Simulation summary

Ni₅In₂Bi [I4/mmm] / PET-OMat-S (machine-learned potential) / G_VRH: 31.42 GPa / E_Hill: 86.85 GPa / C11: 135.1 GPa / C12: 118.9 GPa / C13: 112.4 GPa / C33: 150.5 GPa
Sr3TiSnO7 [I4mm] / LDA / calculated band gap: 1.86 eV
Pd₄Cu₃Sn₂ [C2/m], -1% isotropic strain within the (100) plane / HISS / calculated band gap: 0.00 eV
PtBiSe [Pmn2₁] / PBEsol / Debye temperature from elastic constants: 188.8 K
Fe₅Co₂Ni₅ [C2/m] / PBEsol / lattice parameter along the a axis: 10.54 Å / b: 3.545 Å / cell parameter along the c axis: 7.712 Å / theoretical density: 8.883 g/cc / average distance from each atom to its closest neighbor: 2.438 Å / ∠(a, c) of the conventional cell: 116.4 degrees
CdZn₄S₂Se₃ [R3m], -2.4% isotropic strain within the (0001) plane / Stillinger-Weber (force field) / elastic strain energy: 10.64 meV per atom / average in-plane stress (tensile positive): -3.248 GPa
AgCuAl₂S₄ [I-42m], +1.5% isotropic strain within the (001) plane / SevenNet-l3i5 (machine-learned potential) / elastic strain energy: 2.190 meV per atom / average in-plane stress (tensile positive): 1.157 GPa
Ba₂TiRuO₆ [P4/mmm] / MACE-MPA-0 (machine-learned potential) (remark: without LO-TO splitting) / maximum zone-center phonon frequency (no LO-TO splitting): 561 1/cm